Simulation summary

formula	space group	case	method	remark	result	measured
trigonal N2SiZn	P3m1	-	HSE06 hybrid DFT	-	volume 10.9 Å³/atom	-
orthorhombic Co3N4Si (0 1 0) surface	Pmn21	-	r2SCAN meta-GGA	-	work function 5.11 eV	-
orthorhombic GeMo2Nb2S8 (0 0 1) surface	Cmce	against: TiO2	r2SCAN meta-GGA	-	semilocal ionisation energy 4.80 eV; semilocal electron affinity 4.10 eV	-
rhombohedral BeGaPSe	R3m	-	HSE06+D3	-	theoretical least direct gap 3.59 eV; theoretical band gap with spin-orbit coupling 2.22 eV; density 4.29 g/cm³; energy above competing phases 55 meV/atom	-
monoclinic BO3Sc (3 0 -1) surface	C2/c	-	r2SCAN meta-GGA	-	ionization potential 6.90 eV	-
rhombohedral C2O6RbSc (0001) surface	R-3	-	r2SCAN meta-GGA	may be polar	surface energy 0.98 J/m2	-
Tl12Ru12O41	I-4m2	-	r2SCAN meta-GGA	-	volume 12.4 Å³/atom	-
monoclinic O13Ti2V4	C2/m	-	r2SCAN meta-GGA	-	volume 11.7 Å³/atom	-
orthorhombic MgN2Si	-	-	DFT-LDA	-	volume 10.4 Å³/atom	-
orthorhombic O8PbSn3	Cmmm	-	r2SCAN meta-GGA	-	volume 12.6 Å³/atom	-
trigonal Bi3Li8Rb4	P-3m1	-	r²SCAN+rVV10	-	magnetic moment 0.00 μB/atom	-
rhombohedral InSe	R-3m	-	HSE06 hybrid DFT	-	theoretical band gap 1.38 eV	InSe (phase not stated): band gap = 1.27 eV (single crystal, n-type, long-wavelength photoresponse cut-off, photocurrent spectrum cut-off)